DFT results

transition-state theory on ωB97M-V//r2SCAN+rVV10 predicts that the reaction [C6H6N]* + Ru(tmm)(CO)3 → [C6H6N]Ru(tmm)(CO)2* + CO (Ru(tmm)(CO)3 = tricarbonyl(trimethylenemethane)ruthenium) at a full inhibitor layer of aniline (bound by aniline + OH* → C6H6N* + H2O; 4.5 per nm²) on amorphous Al<sub>2</sub>O<sub>3</sub> with 7.2×10¹⁴ OH/cm² (lateral cell area 1.11 nm², under 10 Pa of gas) (remark: not checked against measurements; from a constrained structure, not a true saddle; one patch of a glass that a learned potential made; the final products' energy is unknown; the slab has a lower form; with estimated vibrations) has a log10 of the net rate per site in s⁻¹ at 150 °C, ignoring competing reactions of -80.4, a log10 of the net rate per site in s⁻¹ at 250 °C, ignoring competing reactions of -65.4 and a log10 of the net rate per site in s⁻¹ at 350 °C, ignoring competing reactions of -55.2.
transition-state theory on optB88-vdW//r2SCAN+rVV10 predicts that the reaction [C4H9S]* + HfCl4 → Cl* + [C4H9S]HfCl3 at a full inhibitor layer of butanethiol (bound by BuSH + OH* → C4H9S* + H2O; 3.3 per nm²) on amorphous HfO<sub>2</sub> with 6.7×10¹⁴ OH/cm² (lateral cell area 1.19 nm², under 10 Pa of gas) (remark: not checked against measurements; from a constrained structure, not a true saddle; one patch of a glass that a learned potential made; the products lie above the transition state; with estimated vibrations) has a log10 of the net rate per site in s⁻¹ at 150 °C, ignoring competing reactions of -2.9, a log10 of the net rate per site in s⁻¹ at 250 °C, ignoring competing reactions of 1.3 and a log10 of the net rate per site in s⁻¹ at 350 °C, ignoring competing reactions of 2.1.
transition-state theory on ωB97M-V//r2SCAN+rVV10 predicts that the reaction N-H* + Mo(NtBu)2(NMe2)2 → N-Mo(NtBu)2(NMe2)* + HNMe2 (Mo(NtBu)2(NMe2)2 = bis(tert-butylimido)bis(dimethylamido)molybdenum) at a full inhibitor layer of acetic acid (bound by AcOH + NH2* → C2H3O2* + NH3; 4.3 per nm²) on amorphous Si<sub>3</sub>N<sub>4</sub> surface with 4.3 NH<sub>2</sub> nm⁻² and 4.3 NH nm⁻² (lateral cell area 1.16 nm², under 10 Pa of gas) (remark: not checked against measurements; an unconfirmed saddle; crowded by its periodic images; its edge-sharing tetrahedra may be unusually reactive; one patch of a glass that a learned potential made; the slab has a lower form; with estimated vibrations) has a log10 of the net rate per site in s⁻¹ at 150 °C, ignoring competing reactions of -17.1, a log10 of the net rate per site in s⁻¹ at 250 °C, ignoring competing reactions of -14.8 and a log10 of the net rate per site in s⁻¹ at 350 °C, ignoring competing reactions of -13.3.
transition-state theory on rev-vdW-DF2//r2SCAN+rVV10 predicts that the reaction O-[C8H11O2Si]* + MoCl5 → O-MoCl4* + [C8H11O2Si]Cl at a full inhibitor layer of trimethoxy(phenyl)silane (bound by SiPh(OMe)3 + H* → SiC8H11O2* + CH4O; 2.1 per nm²), less one molecule per cell, on amorphous SiO<sub>2</sub> with 4.1×10¹⁴ OH/cm² (lateral cell area 1.45 nm², under 10 Pa of gas) (remark: not checked against measurements; one patch of a glass that a learned potential made; the reference layer relaxed to a lower form; the slab has a lower form; with estimated vibrations) has a log10 of the net rate per site in s⁻¹ at 250 °C, ignoring competing reactions of -14.1, a log10 of the net rate per site in s⁻¹ at 400 °C, ignoring competing reactions of -11.1 and a log10 of the net rate per site in s⁻¹ at 550 °C, ignoring competing reactions of -9.2.
transition-state theory on rev-vdW-DF2//r2SCAN+rVV10 gives the reaction MoOCl4 → MoOCl3* + Cl* at a full inhibitor layer of acetic acid (bound by AcOH → C2H3O2* + ½ H2; 7.4 per nm²) on bare W(110) (1.48 nm² cell, gas at 10 Pa) (remark: not checked against measurements; each molecule is taken to wait as the bound ion; from a constrained structure, not a true saddle; the adsorbed precursor is ionized, so this holds only at about one per cell; the inhibitors move aside, over an unknown barrier; the product can fall back, so it assumes a further step that takes 1 s; the top may be a constrained point on the way into the layer; with estimated vibrations) a log10 of the net rate per site in s⁻¹ at 250 °C, ignoring competing reactions of -15.1, a log10 of the net rate per site in s⁻¹ at 400 °C, ignoring competing reactions of -10.3 and a log10 of the net rate per site in s⁻¹ at 550 °C, ignoring competing reactions of -10.5.
transition-state theory on optB88-vdW//r2SCAN+rVV10 predicts that the reaction CoCp2 → C10H9Co* + H* (by C-H scission; CoCp2 = bis(cyclopentadienyl)cobalt) on Ru(0001) (clean surface) (lateral cell area 1.01 nm², under 10 Pa of gas) (remark: r2SCAN+rVV10 missed its lab check on sticking probabilities; assumes that the H is carried off) has a log10 of the net rate per site in s⁻¹ at 150 °C, ignoring competing reactions of 4.3, a log10 of the net rate per site in s⁻¹ at 250 °C, ignoring competing reactions of 4.2, a log10 of the net rate per site in s⁻¹ at 350 °C, ignoring competing reactions of 4.2 and a log10 of the net rate per site in s⁻¹ at 450 °C, ignoring competing reactions of 4.2.
transition-state theory on r2SCAN+rVV10 predicts that the reaction [C5H14NSi]* + Hf(NMe2)4 → NMe2* + [C5H14NSi]Hf(NMe2)3* (Hf(NMe2)4 = tetrakis(dimethylamido)hafnium) at a full inhibitor layer of (dimethylamino)trimethylsilane (bound by SiMe3(NMe2) → SiC5H14N* + ½ H2; 2.0 per nm²) on Mo(110) (clean surface) (lateral cell area 1.54 nm², under 10 Pa of gas) (remark: not checked against measurements; with estimated vibrations) has a log10 of the net rate per site in s⁻¹ at 150 °C, ignoring competing reactions of -26.3, a log10 of the net rate per site in s⁻¹ at 250 °C, ignoring competing reactions of -22.5 and a log10 of the net rate per site in s⁻¹ at 350 °C, ignoring competing reactions of -19.8.
transition-state theory on rev-vdW-DF2//r2SCAN+rVV10 predicts that the reaction SiMe3(OMe) → SiMe3* + OMe* (SiMe3(OMe) = methoxytrimethylsilane) on Cu(111) (clean surface) (lateral cell area 0.88 nm², under 10 Pa of gas) (remark: this method missed its lab check on sticking probabilities; the product can fall back, so it assumes a further step that takes 1 s; with estimated vibrations) has a log10 of the net rate per site in s⁻¹ at 150 °C, ignoring competing reactions of -16.5, a log10 of the net rate per site in s⁻¹ at 250 °C, ignoring competing reactions of -16.1, a log10 of the net rate per site in s⁻¹ at 350 °C, ignoring competing reactions of -15.8 and a log10 of the net rate per site in s⁻¹ at 450 °C, ignoring competing reactions of -15.6.